Simulation summary

Calculations on a cluster of 5 Ir atoms on the bare monoclinic WO3(001) surface (lowest-energy flat-lying configuration) with r2SCAN+rVV10 (remark: the flat form isn't level) yield a shortest Ir-Ir distance within the cluster of 2.34 Å, a shortest distance to a surface O atom of 1.93 Å, a net Bader charge on the cluster of 1.58 e, a net Hirshfeld spin moment on the cluster of 2.6 μB and an adhesion energy against the free cluster frozen in this shape (positive if bound) of 6.84 eV.